Simulation summary

GdThTe₄ [Imm2, no. 44] was studied in r²SCAN+rVV10, where its shortest Gd–Te distance equals 3.08 Å, its Te–Te nearest-neighbor distance equals 3.08 Å and its shortest Th–Te distance equals 3.13 Å. Within HSE06, K₁₀Be₄O₉ [P-1, no. 2] is found to have a calculated E_gap of 4.06 eV. Within r²SCAN shifted to the HSE06 gap, BiSc₂RuO₈ [Cmmm, no. 65] is found to have a calculated absorption threshold measured from the band-gap energy of 0.00 eV, an optical absorption edge at 10 μm⁻¹ (direct transitions only) of 2.46 eV, a direct contribution to the absorption coefficient at 589 nm of 2.9 per μm and a maximum theoretical PV efficiency for a 0.5-micrometer-thick absorber (direct absorption only) of 30.4 %. Within r²SCAN, AlCrRhO₆ [P4₂nm, no. 102] is found to have an average Al Bader charge of 2.59 e, an average Cr Bader charge of 2.14 e, an average Rh Bader charge of 1.78 e and an average O Bader charge of -1.09 e.